Simulation summary

Calculations on a Cl atom (bonded to Si; Cl-Si 2.18 Å; one of 2 alike) of intact adsorbed SiCl4 on am-Al2O3 with a surface OH concentration of 7.2 per nm² (surface concentration Γ = 0.90 nm⁻²) with HSE06 ΔSCF on r²SCAN+rVV10 geometries (remark: its lab check passed, but had no case like this; one small patch, and a learned potential made the glass; the surface is metastable, as it has a lower form; a bond of the surface opens) yield a core-level Cl 2p3/2 binding energy (from the vacuum level of the adsorbate-free surface, calibrated to one measured line) of 203.97 eV.

With harmonic transition-state theory on RPBE//rev-vdW-DF2, we obtain for the reaction CCCHO* + O* → CCCO* + OH* on the Cu(111) surface a log10 of the forward rate constant in s⁻¹ (200 °C, per site at unit coverages) of 7.9, a log10 of the forward rate constant in s⁻¹ (300 °C, per site at unit coverages) of 8.8, a log10 of the forward rate constant in s⁻¹ (400 °C, per site at unit coverages) of 9.4 and a log10 of the backward rate constant in s⁻¹ (300 °C, per site at unit coverages) of 2.3.

With ωB97M-V/SMD//B3LYP-D4, we obtain for the first transition state in the aqueous oxidation of the Si-Si bond of Si(OH)3-SiH3 (a cluster model of silicon) by H2O2 (no further explicit waters, etchant at 1 mol/L, multistep oxidation; at this point: Si-O forms and H transfer) a Si-Si Wiberg bond order (bond to the leaving group) of 0.90, an intrinsic atomic orbital charge on the central Si of 1.52 e, an intrinsic atomic orbital charge on the leaving Si of 0.32 e and a Si-O Wiberg bond order (forming bond) of 0.27.

With r²SCAN + T-matrix and Boltzmann transport, we obtain for aluminum substituting for carbon (AlC) in 3C-carborundum (q = +1, 2 unpaired spins, without phonon-carrier scattering) (remark: this method missed its lab check on dopants that give free carriers; the defect's scattering is probably a little low; leaves out scattering by the defect's spin or reorientation; may not be converged in the phonon mesh; rough, as its electronic state depends on the k-points) a threshold defect concentration (lowering the lattice thermal conductivity at 300 K by 10%) of 1.6e+18 cm⁻³ and a threshold defect concentration (lowering the lattice thermal conductivity at 300 K by 50%) of 4e+19 cm⁻³.